Simulation summary

We ran DFT-PBEsol on α-dimagnesium tricarbide (-1.2% biaxial strain in the (001) plane) and found that its lowest optical-branch frequency at the BZ center (negative for an imaginary mode) is 98.03 1/cm, its mean clamped-ion dielectric constant is 5.604 and its directionally averaged long-wavelength refractive index is 2.367.

We ran DFT-PBEsol on ZnSnSeO6 [P312] and found that its lowest optical-branch frequency at the BZ center (negative for an imaginary mode) is 103.5 1/cm.